DFT results

With r²SCAN+rVV10//rev-vdW-DF2, we obtain for CH2NH* → CH2* + NH* on the Si-terminated C49-TiSi2(021) surface (a < c < b) (remark: not checked against measurements; the surface itself rearranges) a reaction energy (each species adsorbed separately) of -0.78 eV. Calculations on ordered ZrSb0.5P0.5 (P63/mmc) (r2SCAN structure) with r²SCAN with spin–orbit coupling + Boltzmann transport with a constant mean free path (remark: not checked against measurements) yield a transverse orbital magnetoresistance Δρ/ρ (averaged over three axes, with field times mean free path at 100 T nm) of 5.1 %, a transverse orbital magnetoresistance Δρ/ρ (averaged over three axes, with field times mean free path at 1000 T nm) of 140 %, a longitudinal orbital magnetoresistance Δρ/ρ (averaged over three axes, with field times mean free path at 100 T nm) of 2.3 % and a longitudinal orbital magnetoresistance Δρ/ρ (averaged over three axes, with field times mean free path at 1000 T nm) of 28 %. With rev-vdW-DF2, we obtain for C on N's site in free-standing monolayer h-BN (remark: the conduction band edge is a weakly bound state; such values missed their lab check) a transition level below conduction band (+1/0) of 4.87 eV and a transition level below conduction band (0/-1) of 2.15 eV. Calculations on the gas-phase dissociative ionization e⁻ + Ir(cod) → Ir + cod⁺ + 2 e⁻ (cod: 1,5-cyclooctadiene) with r²SCAN-D4//ωB97X-D3(BJ) (remark: not checked against measurements; includes a large, rough spin-orbit shift) yield a thermochemical threshold energy at 0 K of 11.79 eV. Calculations on the decomposition SiHI* → SiI* + H* over Ni-terminated δ-Ni2Si(100), indexed with b < a < c with rev-vdW-DF2 (remark: not checked against measurements; a bond is so stretched that an adsorbate may be little more than its pieces) yield a reaction energy (each species adsorbed separately) of 0.11 eV. Calculations on the reaction Ru(PhEt)(chd)* → Ru(cyclo[C(CHCH3)CHCHCHCHCH])(chd)* + H* on Ru(0001) precovered with 5.0 H per nm² (1.59 nm² cell, PhEt: ethylbenzene, chd: 1,3-cyclohexadiene) with r²SCAN+rVV10//rev-vdW-DF2 (remark: the same calculation in rev-vdW-DF2 missed its lab check on clean surfaces' barriers; the search may have missed a lower arrangement of the layer) yield an activation barrier from the adsorbed reactant of 0.32 eV and an energy of the transition state less that on the clean surface, both relative to the gas of 0.12 eV. With ωB97M-V//ωB97X-D3(BJ), we obtain for MgCl⁺ formation via neutral loss of SiH3 from Mg(SiH3)Cl⁺ in the gas phase (remark: not checked against measurements) a dissociation energy at 0 K of 1.17 eV. Calculations on an O atom (bonded to 1 Ga and 2 Zn; 3.39 Å from the defect) at an O vacancy (charge 0; the missing O was bonded to 2 In and 1 Ga; nearest metals Ga at 1.8 Å, In at 1.8 Å, In at 2.7 Å, Ga at 2.9 Å and Zn at 3.3 Å) in amorphous InGaZnO4 of low density (5.53 g/cm³) with r²SCAN (remark: not checked against measurements; a learned potential made the glass; with the core hole its sign may differ) yield an initial-state O 1s binding-energy shift (relative to its element's mean in the defect-free film) of -0.37 eV and an initial-state O 1s binding-energy shift (relative to the same atom without the defect) of -0.25 eV. With LAK on r²SCAN geometries, we obtain for an In atom (bonded to 6 O at 2.15 to 2.26 Å) in In-Zn-O in the amorphous phase (In:Zn at. ratio 1:1) (defect-free, quenched sample 1) (remark: such values missed their lab check, which had only other elements; a learned potential made the glass) a quadrupole coupling C_Q of ¹¹⁵In of -156 MHz. With r²SCAN, we obtain for vacancy-mediated migration of gold in titanium(III) nitride (Fm-3m) (on N's site, paired with a vacancy of N) a magnetic moment of Au (in the lowest state) of 0.0 μB, a relaxation volume (in the lowest state) of 16.9 Å³, a shortest Au-Ti distance (in the lowest state) of 2.39 Å and a shortest Au-N distance (in the lowest state) of 3.01 Å. With r²SCAN+rVV10, we obtain for a zero-bias MIM junction of FE Hf0.5Zr0.5O2(001) (Pca2_1) with Mo(110) on both sides (8 cation planes thick, ordered alloy, bcc Mo strained to fit the film, abrupt single-domain model, polarization counted from cubic fluorite, with 1/2 O removed and 1/2 F added for each outermost cation at its top interface, polarized away from the top interface, planes counted from the interface that the polarization points away from) (remark: not checked against measurements) a density of states at the Fermi level in cation plane 7 of 0.0084 per eV per cation and a density of states at the Fermi level in cation plane 8 of 0.18 per eV per cation. With LAK + Boltzmann transport with a constant mean free path, we obtain for AlIr5Mg2B2 (P4/mbm) (r2SCAN structure) (remark: the same calculation in r2SCAN missed its lab check; a component's sign depends on the scattering that is assumed; so anisotropic that a polycrystal's value can lie far from the mean) an ordinary weak-field Hall coefficient at 295 K (negative if electron-like) (field along a) of 3.26 ×10⁻¹⁰ m³/C, an ordinary weak-field Hall coefficient at 295 K (negative if electron-like) (field along c) of -0.369 ×10⁻¹⁰ m³/C and an ordinary weak-field Hall coefficient at 295 K (negative if electron-like) (averaged over directions) of 2.05 ×10⁻¹⁰ m³/C.